r2SCAN run on CsBiF6 [Fm-3m] finished: E_f = -2.4 eV atom⁻¹
PBE run on TiOs2Si2 [I4/mmm] finished: E_f = -0.3 eV atom⁻¹
r2SCAN run on LaPt2Tl [P6_3/mmc] finished: E_f = -0.8 eV atom⁻¹
r2SCAN+rVV10 run on BaRhN [P63/mmc] finished: E_f = -0.6 eV atom⁻¹
r2SCAN run on Na11Bi4 [Pm] finished: E_f = -0.4 eV atom⁻¹
PBEsol run on Co3Ni [P6_3/mmc] finished: E_f = 0.0 eV atom⁻¹
r2SCAN run on CsPt3Tl [P-3m1] finished: E_f = 0.0 eV atom⁻¹
r2SCAN run on MnIrZn [I4mm] finished: E_f = -0.3 eV atom⁻¹
r2SCAN run on skutterudite BaRu4Sb12 finished: E_f = -0.4 eV atom⁻¹
r2SCAN+rVV10 run on ScIn2I7 [P1] finished: E_f = -0.8 eV atom⁻¹
r2SCAN+rVV10 run on Fr2MgI4 [I4/mmm] finished: E_f = -1.5 eV atom⁻¹
r2SCAN+rVV10 run on Rb2U2O7 [P2_1/m] finished: E_f = -3.1 eV atom⁻¹ [experimental value: Rb2U2O7 (phase not stated): formation enthalpy -3232 kJ/mol (298.15 K, solution calorimetry)]
r2SCAN run on Cu2AlBS4 [I-4] finished: E_f = -0.7 eV atom⁻¹
r2SCAN+rVV10 run on Tl2SiAs2 [Ibam] finished: E_f = 0.0 eV atom⁻¹
r2SCAN+U run on ZnCo4O5 [I-4] finished: E_f = -1.3 eV atom⁻¹
r2SCAN run on Lu2NiSb4 [P-4m2] finished: E_f = -0.7 eV atom⁻¹
r2SCAN run on Zr2BS [R-3m] finished: E_f = -1.4 eV atom⁻¹
r2SCAN run on NaGe2N3 [C2/c] finished: E_f = -0.3 eV atom⁻¹
r2SCAN run on Fe4BP [I422] finished: E_f = -0.2 eV atom⁻¹
r2SCAN0 run on RbBeSiF7 [P3m1] finished: E_f = -3.4 eV atom⁻¹
r2SCAN run on Th(SO4)(SeO4) [I-4m2] finished: E_f = -1.9 eV atom⁻¹
PBE run on GdPt8Sn [P4/m] finished: E_f = -0.4 eV atom⁻¹
PBE run on NbRh2Zn [Fm-3m] finished: E_f = -0.5 eV atom⁻¹
r2SCAN run on KBaSn4 [P-3m1] finished: E_f = -0.5 eV atom⁻¹
HSE06 run on Mg3Al2P4 [I222] finished: E_f = -0.7 eV atom⁻¹
PBE run on Fe2TiSi [Fm-3m] finished: E_f = -0.7 eV atom⁻¹
r2SCAN+U+rVV10 run on Mn2Mo3O8 [R3m] finished: E_f = -1.9 eV atom⁻¹
r2SCAN run on In2WO6 [P4_2/mnm] finished: E_f = -2.0 eV atom⁻¹
PBE run on LaPtSn [P-62m] finished: E_f = -1.1 eV atom⁻¹
r2SCAN+U run on Ni5O4(SO4)2 [C2/m] finished: E_f = -1.2 eV atom⁻¹
r2SCAN run on Sm2Zn5As6 [P3m1] finished: E_f = -0.7 eV atom⁻¹
r2SCAN+rVV10 run on VBr2 [R-3m] finished: E_f = -1.3 eV atom⁻¹ [experimental value: VBr2 (P-3m1): formation enthalpy -347.5 kJ/mol (298 K)]